Computed values

B2 Co2 Gd1 (101) surface (No. 139), 9.9 Å film by r2SCAN (remark: doubtful) → surface energy 2.57 J/m2
Rh1 Sb2 Sr6 (10-10) surface (No. 189), 7.5 Å film by r2SCAN+SOC (remark: doubtful: it includes the strain energy of another functional's geometry) → surface energy 0.48 J/m2
Al1 In2 P3 (No. 20), neutral P monovacancy (next to 2 Al and 2 In), 24-atom cell, from the pure elements by PBEsol → energy of formation 3.07 eV
thortveitite (Sc2Si2O7) (C2/m), Se substituting for Sc, 1 in 8 by HSE12s → calculated occupied-unoccupied gap 2.382 eV, total magnetic moment per cell 1 Bohr magnetons, highest spin moment of any atom 0.559 Bohr magnetons
Mo7 W5 (No. 12) by r2SCAN+SOC → calculated electronic band gap 0.00 eV
orthorhombic FeSi2, Cd at the Si position (site 2 of 2), 6.25% Cd by PBEsol (remark: doubtful: the moment doesn't fit the electron count, so bands are partly filled on this k-mesh) → total magnetic moment per cell 0.787 Bohr magnetons, highest spin moment of any atom 0.284 Bohr magnetons
As1 Ca1 F1 Ru1 (100) surface (No. 129), 4.0 Å film by r2SCAN → surface energy 1.23 J/m2
Cu1 Mg1 Sb1 (No. 36), Sn at the Sb position, 1 in 8 by PBEsol → electronic density of states near the Fermi level (within about 0.4 eV) 0.157 states/eV per atom